At the r²SCAN level, hafnium on the lanthanum site (Hf_{La}) in LaRh2PtB (P2/m, #10) (substituted fraction x = 1/6) shows a density of states N(E) averaged over approximately EF ± 0.4 eV of 0.297 states/eV per atom. According to GGA-PBEsol, RuZn4 (I4/m, #87) has a density of states N(E) averaged over approximately EF ± 0.4 eV of 0.382 states/eV per atom. According to HISS, Na substituting for Si in Zr2Si (I4/mcm) (25% Na) has a density of states N(E) averaged over approximately EF ± 0.4 eV of 0.394 states/eV per atom. According to LDA, AuBiOS (Cmme, #67) has a density of states N(E) averaged over approximately EF ± 0.4 eV of 0.049 states/eV per atom. According to r²SCAN, a neutral Pd vacancy (next to 8 Pd and 4 Sb) in VPd6Sb (P4/mmm) (32-atom cell) has a density of states N(E) averaged over approximately EF ± 0.4 eV of 0.684 states/eV per atom, a spin polarisation near the Fermi level of 44.43 %, a total spin magnetic moment of the cell of 7.95 μB and a maximum atom-resolved spin moment of 1.985 μB. At the r²SCAN level, HfZr5N5 (P-1) shows a density of states N(E) averaged over approximately EF ± 0.4 eV of 0.368 states/eV per atom. At the r2SCAN+rVV10 level, D03 triiron aluminide shows a density of states N(E) averaged over approximately EF ± 0.4 eV of 0.760 states/eV per atom, a spin polarisation near the Fermi level of -54.87 % and a maximum atom-resolved spin moment of 2.648 μB. When it is measured, the ordered moment is 2.2 μB (for Fe, Fe_I site with eight Fe neighbours, ordered compound). According to HSE, a neutral scandium antisite on the barium site (Sc_{Ba}) in BaSc2Pt2 (I4/mmm, #139) (25-atom supercell) has a density of states N(E) averaged over approximately EF ± 0.4 eV of 0.679 states/eV per atom.